DFT results

Formula & Case & Theory & Remark & Result \\
\hline
SiO2 on Si(001) & Si atom (bonded to 3 Si at 2.33 to 2.38 Å and 1 Al at 2.41 Å; bonded to the added Al; 1.9 Å into the Si from the interface) at a Si dangling bond (backed by three Si, a model of the Pb1 centre) with Al in place of the Si (charge 0; 0.8 Å into the Si from the interface) in a stack & HSE06 ΔSCF & atoms' shifts narrowly missed their lab check; one small model of the interface; the frozen core made Si's shifts 12% too large in test molecules & Si 2p core-level shift (CLS) referenced to the same atom in the defect-free cell -0.34 eV \\
4H-SiC slab with SiO2-covered polar surfaces & Si atom (bonded to 3 O at 1.61 to 1.81 Å and 1 Si at 2.59 Å; 2.2 Å from the defect's centre; 2.0 Å into the amorphous SiO2 from the interface at the Si face (0001) of 4H-SiC) at an O vacancy with added 2 H (charge +2; 1.2 Å into the amorphous SiO2 from the interface at the Si face (0001) of 4H-SiC) in a stack & r2SCAN ΔSCF on HSE06 geometries & atoms' shifts narrowly missed their lab check; one small model of the interface; the passivant doesn't stay bonded at the defect; the frozen core made Si's shifts 12% too large in test molecules; includes this model's interface dipole & Si 2p XPS chemical shift from the mean binding energy in the defect-free 4H-SiC interior 3.08 eV \\